DFT results

BaRu2Ge2 (Fddd), structure optimized with r2SCAN, axes chosen so that c > b > a | LAK + Boltzmann transport with a constant mean free path (remark: the same calculation in r2SCAN missed its lab check; the mean Hall coefficient's sign depends on the scattering that is assumed; so anisotropic that a polycrystal's value can lie far from the mean) | ordinary low-field Hall coefficient R_H for B ∥ a at 295 K (negative for electrons): 46.0 ×10⁻¹⁰ m³/C | ordinary R_H at 295 K (H ∥ b, low-field limit, negative if electron-like): -0.264 ×10⁻¹⁰ m³/C | low-field ordinary Hall coeff. (295 K, B ∥ c, n-type negative): -11.4 ×10⁻¹⁰ m³/C | orientationally averaged weak-field ordinary Hall coefficient at 295 K: 11.5 ×10⁻¹⁰ m³/C